1. CuAu₃Hf₂, film with its surfaces parallel to the (110) planes, ≈7 Å thick, Au → Hg substitution at the outermost Au sites: PBEsol electronic density of states near the Fermi level (within about 0.2 eV) 0.708 states/eV per atom